{"compound": "Sc3GaO6", "space_group": "R-3, No. 148", "method": "DFT (r2SCAN)", "a-axis lattice thermal conductivity at 300 K (r2SCAN, phonon BTE) [W m-1 K-1]": 13.08, "κL along b at 300 K (r2SCAN, phonon BTE) [W m-1 K-1]": 13.08, "c-axis κ_lat at 300 K from first-principles Boltzmann transport (r²SCAN) [W m-1 K-1]": 12.03, "r2SCAN BTE mean free path Λ50 at 50% thermal conductivity accumulation at 300 K [nm]": 63.5, "lattice contribution to the thermal conductivity at 300 K (directional average, single isotope per element, r2SCAN + BTE) [W m-1 K-1]": 12.76, "proportion of heat-carrying phonon scattering due to four-phonon interactions in an r2SCAN BTE calculation at 300 K [%]": 2.4}
{"compound": "SrBeI4", "space_group": "Pnna, No. 52", "method": "r2SCAN+rVV10", "a-axis lattice thermal conductivity at 300 K (r2SCAN, phonon BTE) [W m-1 K-1]": 0.77, "κL along b at 300 K (r2SCAN, phonon BTE) [W m-1 K-1]": 0.66, "c-axis κ_lat at 300 K from first-principles Boltzmann transport (r²SCAN) [W m-1 K-1]": 0.46, "r2SCAN BTE mean free path Λ50 at 50% thermal conductivity accumulation at 300 K [nm]": 15.4, "lattice contribution to the thermal conductivity at 300 K (directional average, single isotope per element, r2SCAN + BTE) [W m-1 K-1]": 0.63, "proportion of heat-carrying phonon scattering due to four-phonon interactions in an r2SCAN BTE calculation at 300 K [%]": 9.0}
{"compound": "MgS", "space_group": "P63/mmc, No. 194", "method": "r2SCAN+rVV10", "a-axis lattice thermal conductivity at 300 K (r2SCAN, phonon BTE) [W m-1 K-1]": 13.96, "κL along b at 300 K (r2SCAN, phonon BTE) [W m-1 K-1]": 13.96, "c-axis κ_lat at 300 K from first-principles Boltzmann transport (r²SCAN) [W m-1 K-1]": 28.54, "r2SCAN BTE mean free path Λ50 at 50% thermal conductivity accumulation at 300 K [nm]": 47.9, "lattice contribution to the thermal conductivity at 300 K (directional average, single isotope per element, r2SCAN + BTE) [W m-1 K-1]": 19.24, "proportion of heat-carrying phonon scattering due to four-phonon interactions in an r2SCAN BTE calculation at 300 K [%]": 12.4}
{"compound": "Li2CuVSe2S2", "space_group": "Cmm2, No. 35", "method": "DFT (r2SCAN)", "a-axis lattice thermal conductivity at 300 K (r2SCAN, phonon BTE) [W m-1 K-1]": 2.15, "κL along b at 300 K (r2SCAN, phonon BTE) [W m-1 K-1]": 1.98, "c-axis κ_lat at 300 K from first-principles Boltzmann transport (r²SCAN) [W m-1 K-1]": 10.19, "r2SCAN BTE mean free path Λ50 at 50% thermal conductivity accumulation at 300 K [nm]": 44.4, "lattice contribution to the thermal conductivity at 300 K (directional average, single isotope per element, r2SCAN + BTE) [W m-1 K-1]": 4.85, "proportion of heat-carrying phonon scattering due to four-phonon interactions in an r2SCAN BTE calculation at 300 K [%]": 23.7}